{"compound": "Pd5Sn7", "space_group": "I4mm", "method": "DFT-r2SCAN", "cell length a [Å]": 8.745, "lattice parameter c [Å]": 6.615, "density ρ [g/cm^3]": 8.948, "average nearest-neighbour interatomic distance [Å]": 2.693, "distance from palladium to the closest atom in its first coordination shell [Å]": 2.571, "maximum first-shell Pd–neighbour separation r_max [Å]": 3.134}
{"compound": "AuV", "space_group": "P4/nmm", "method": "DFT-r2SCAN", "cell length a [Å]": 3.195, "lattice parameter c [Å]": 6.069, "density ρ [g/cm^3]": 13.29, "average nearest-neighbour interatomic distance [Å]": 2.669, "distance from vanadium to the closest atom in its first coordination shell [Å]": 2.631, "maximum first-shell V–neighbour separation r_max [Å]": 2.841}
{"compound": "wurtzite BeO", "space_group": "P63mc", "method": "DFT-r2SCAN", "cell length a [Å]": 2.694, "lattice parameter c [Å]": 4.376, "density ρ [g/cm^3]": 3.019, "average nearest-neighbour interatomic distance [Å]": 1.645, "O–neighbour distance averaged over the 4 closest atoms [Å]": 1.647, "experiment": "a = 2.698 Å, density 3 g/cm³ (alpha, hexagonal)"}
{"compound": "Sc2SSe2", "space_group": "Immm", "system": "at 1 GPa", "method": "DFT-r2SCAN", "cell length a [Å]": 3.721, "cell length b [Å]": 5.382, "lattice parameter c [Å]": 11.41, "density ρ [g/cm^3]": 4.067, "average nearest-neighbour interatomic distance [Å]": 2.623, "distance from scandium to the closest atom in its first coordination shell [Å]": 2.590}
{"compound": "CGaTaTi", "space_group": "P3̄m1", "system": "+3% biaxial strain in the (0001) plane", "method": "DFT-r2SCAN", "cell length a [Å]": 3.179, "lattice parameter c [Å]": 13.21, "density ρ [g/cm^3]": 8.923, "average nearest-neighbour interatomic distance [Å]": 2.328, "distance from tantalum to the closest atom in its first coordination shell [Å]": 2.191, "maximum first-shell Ta–neighbour separation r_max [Å]": 2.191}
{"compound": "Ba₂LaO₆Ta", "space_group": "C2/m", "system": "-3% biaxial strain in the (001) plane", "method": "DFT-r2SCAN", "cell length a [Å]": 10.22, "cell length b [Å]": 5.912, "lattice parameter c [Å]": 6.228, "density ρ [g/cm^3]": 7.298, "average nearest-neighbour interatomic distance [Å]": 2.175, "distance from oxygen to the closest atom in its first coordination shell [Å]": 1.989}
{"compound": "Zn2SeTe", "space_group": "R3m", "system": "+2% biaxial strain in the (0001) plane", "method": "DFT-r2SCAN", "cell length a [Å]": 4.253, "lattice parameter c [Å]": 20.17, "density ρ [g/cm^3]": 5.318, "average nearest-neighbour interatomic distance [Å]": 2.521, "distance from tellurium to the closest atom in its first coordination shell [Å]": 2.623, "maximum first-shell Te–neighbour separation r_max [Å]": 2.644}
{"compound": "cristobalite-type NOP", "space_group": "I2₁2₁2₁", "method": "DFT-r2SCAN", "cell length a [Å]": 4.441, "cell length b [Å]": 4.770, "lattice parameter c [Å]": 7.015, "density ρ [g/cm^3]": 2.725, "average nearest-neighbour interatomic distance [Å]": 1.570, "smallest separation between any phosphorus atom and another atom [Å]": 1.558}
{"compound": "ordered In₀.₅Al₀.₅Se", "space_group": "Cc", "method": "DFT-PBEsol", "cell length a [Å]": 9.698, "cell length b [Å]": 8.676, "lattice parameter c [Å]": 6.439, "density ρ [g/cm^3]": 4.823, "average nearest-neighbour interatomic distance [Å]": 2.540, "β angle of the conventional unit cell [degrees]": 130.4}
{"compound": "Cs₃FH₂", "space_group": "Immm", "method": "DFT-r2SCAN", "cell length a [Å]": 4.389, "cell length b [Å]": 6.225, "lattice parameter c [Å]": 13.26, "density ρ [g/cm^3]": 3.848, "average nearest-neighbour interatomic distance [Å]": 3.070}
{"compound": "H", "space_group": "Pa3̄", "system": "at 1 GPa", "method": "HSE06+D3", "remark": "doubtful: two programs disagree under rVV10", "cell length a [Å]": 4.072, "dilatation ΔV/V [%]": -20.44}
{"compound": "ordered Cs₀.₄Li₀.₆At", "space_group": "C2/m", "system": "+3.6% biaxial strain in the (100) plane", "method": "DFT-HSE06", "cell length a [Å]": 16.81, "cell length b [Å]": 5.038, "lattice parameter c [Å]": 11.73, "density ρ [g/cm^3]": 4.960, "average nearest-neighbour interatomic distance [Å]": 3.106, "distance from astatine to the closest atom in its first coordination shell [Å]": 2.813}
{"compound": "CoV₅", "space_group": "P2/m", "method": "DFT-r2SCAN", "cell length a [Å]": 2.945, "cell length b [Å]": 4.144, "lattice parameter c [Å]": 6.345, "density ρ [g/cm^3]": 6.914, "average nearest-neighbour interatomic distance [Å]": 2.507, "Co–neighbour distance averaged over the 8 closest atoms [Å]": 2.519}
{"compound": "Mg₂O₆ScTa", "space_group": "R3", "method": "DFT-r2SCAN", "cell length a [Å]": 5.201, "lattice parameter c [Å]": 14.05, "density ρ [g/cm^3]": 5.608, "average nearest-neighbour interatomic distance [Å]": 1.993, "distance from tantalum to the closest atom in its first coordination shell [Å]": 1.935, "maximum first-shell Ta–neighbour separation r_max [Å]": 2.065}
{"compound": "Hf₂OTi₂", "space_group": "P4/mmm", "method": "DFT-r2SCAN", "cell length a [Å]": 4.257, "lattice parameter c [Å]": 4.440, "density ρ [g/cm^3]": 9.675, "average nearest-neighbour interatomic distance [Å]": 2.323, "distance from titanium to the closest atom in its first coordination shell [Å]": 2.128, "maximum first-shell Ti–neighbour separation r_max [Å]": 2.128}
{"compound": "Ni3AgAu2In6", "space_group": "R-3", "system": "+3% biaxial strain in the (0001) plane", "method": "DFT-r2SCAN", "cell length a [Å]": 7.450, "lattice parameter c [Å]": 15.37, "density ρ [g/cm^3]": 9.216, "average nearest-neighbour interatomic distance [Å]": 2.623, "distance from indium to the closest atom in its first coordination shell [Å]": 2.686, "maximum first-shell In–neighbour separation r_max [Å]": 2.916}
{"compound": "CaCuFTe", "space_group": "P4/nmm", "system": "+0.75% biaxial strain in the (001) plane", "method": "DFT-HSE06", "cell length a [Å]": 4.115, "lattice parameter c [Å]": 9.100, "density ρ [g/cm^3]": 5.392, "average nearest-neighbour interatomic distance [Å]": 2.531, "distance from tellurium to the closest atom in its first coordination shell [Å]": 2.666, "maximum first-shell Te–neighbour separation r_max [Å]": 2.666}
{"compound": "ordered Ga₀.₈Al₀.₂N", "space_group": "I4̄", "method": "DFT-r2SCAN", "cell length a [Å]": 7.070, "lattice parameter c [Å]": 4.472, "density ρ [g/cm^3]": 5.585, "average nearest-neighbour interatomic distance [Å]": 1.916, "N–neighbour distance averaged over the 4 closest atoms [Å]": 1.937}
{"compound": "Ba3LaO4", "space_group": "C2/m", "system": "-3% biaxial strain in the (001) plane", "method": "DFT-r2SCAN", "cell length a [Å]": 12.38, "cell length b [Å]": 3.691, "lattice parameter c [Å]": 6.844, "density ρ [g/cm^3]": 6.646, "average nearest-neighbour interatomic distance [Å]": 2.557, "distance from lanthanum to the closest atom in its first coordination shell [Å]": 2.479}
{"compound": "AcO₆ScTe", "space_group": "P312", "system": "-2% uniaxial strain along [0001]", "method": "DFT-HSE06", "cell length a [Å]": 5.388, "lattice parameter c [Å]": 5.198, "density ρ [g/cm^3]": 6.298, "average nearest-neighbour interatomic distance [Å]": 2.008, "distance from actinium to the closest atom in its first coordination shell [Å]": 2.529, "maximum first-shell Ac–neighbour separation r_max [Å]": 2.529}
{"compound": "ordered Sc₀.₅Ga₀.₂₅Al₀.₂₅N", "space_group": "C2/m", "system": "at 4 GPa", "method": "DFT-r2SCAN", "cell length a [Å]": 9.984, "cell length b [Å]": 3.062, "lattice parameter c [Å]": 5.305, "density ρ [g/cm^3]": 5.049, "average nearest-neighbour interatomic distance [Å]": 2.115, "distance from gallium to the closest atom in its first coordination shell [Å]": 2.132}
{"compound": "Lu₂O₇Ti₂", "space_group": "C2/m", "system": "+3% uniaxial strain along [001]", "method": "DFT-HSE06", "cell length a [Å]": 6.540, "cell length b [Å]": 9.165, "lattice parameter c [Å]": 5.372, "density ρ [g/cm^3]": 5.859, "average nearest-neighbour interatomic distance [Å]": 1.894, "distance from lutetium to the closest atom in its first coordination shell [Å]": 2.166, "experiment": "unstrained Lu2O7Ti2 (Fd-3m): density 7290 kg/m³"}
{"compound": "Sr2Pd", "space_group": "I4/mmm", "method": "DFT-r2SCAN", "cell length a [Å]": 3.808, "lattice parameter c [Å]": 14.37, "density ρ [g/cm^3]": 4.488, "average nearest-neighbour interatomic distance [Å]": 3.227}
{"compound": "TiCu2Ga", "space_group": "F-43m", "method": "DFT-r2SCAN", "cell length a [Å]": 5.980, "density ρ [g/cm^3]": 7.601, "average nearest-neighbour interatomic distance [Å]": 2.589}